DFT results

Calculations on Cd2ZnS2Te in #119 with r2SCAN+rVV10 yield a mean electron mass of 0.13 electron masses.
With WC, we obtain for CaCdGe in P4/nmm a density of states within about 0.2 eV of the Fermi level of 0.224 states/eV per atom.
With DFT-LDA, we obtain for Pb2Bi2STe4 in R3m a hole mass (harmonic mean over directions) of 1.554 m_e.
With PET-MAD-S 1.6 (machine-learned potential), we obtain for Zr2Cu2GeSiAs2 in #115 a bulk modulus of 108 GPa.